Computed values

With AM05, we obtain for In2NAs (space group P3m1) (remark: doubtful) a ⟨vF⟩ of 3.688 10⁵ m/s. Calculations on the In2ScYN4 (010) surface (space group Cm) (6.6 Å film) with DFT (PBE) yield an ionization potential of 4.09 eV. With DFT (PBEsol), we obtain for the Ni4GeSi (100) surface (space group Pmn21) (5.6 Å film) an average DOS within approximately ±0.2 eV of the Fermi level of 0.637 states/eV per atom. With DFT (PBE), we obtain for a (010)-oriented slab of CaSb2 (about 9 Å thick, with Eu for the outermost Ca) an average DOS within approximately ±0.2 eV of the Fermi level of 0.688 states/eV per atom, a spin polarization near the Fermi level of 31.05 % and a largest on-site spin moment of 6.772 μ_B. With DFT (PBE), we obtain for the C40 TaGe2 (0001) surface (11.2 Å film) a work function Φ of 4.28 eV. With DFT (PBE), we obtain for HfTiSi2C4 (space group P3m1) (remark: doubtful) a mean high-frequency relative permittivity of 12.38 and a long-wavelength refractive index n∞ averaged over polarisation directions of 3.519. With PET-MAD-S 1.6+D3(BJ) (machine-learned potential), we obtain for a sheet of In2Te5 (space group Cmc21) (2 layers) a cleavage energy Ecl of 0.32 J m-2. With PBE0@PBE, we obtain for an isolated sheet of Sb2Se2Te (space group R3m) (2 layers) (remark: doubtful) an ionization potential of 5.84 eV. With DFT (PBEsol), we obtain for the V_O[0] defect (4-fold site) in TiHf3O8 (space group I-42m) (24-atom cell, from the pure elements) an energy of formation of 5.82 eV. Calculations on the Al6NiPt3 (11-20) surface (space group P3m1) (8.3 Å film) with DFT (PBE) (remark: doubtful) yield an average DOS within approximately ±0.2 eV of the Fermi level of 0.401 states/eV per atom. With DFT (PBE), we obtain for an isolated sheet of MoW2S6 (space group Cm) (2 layers) (remark: doubtful) an EA of 3.97 eV. With SevenNet-0 (machine-learned potential), we obtain for the rock salt BaTe (110) surface (19.7 Å film) an E_surf of 0.38 J m-2.